Computed values

Hg5S3SeTe [Imm2] by Stillinger-Weber (force field) -> isotropic shear modulus μ (Hill approximation) 19.10 GPa, modulus of elasticity (Hill average) 51.59 GPa, ν_H 0.350, polycrystalline longitudinal sound velocity 3.226 km/s, transverse elastic wave velocity in the polycrystal 1.549 km/s, θ_D from elastic constants 172.3 K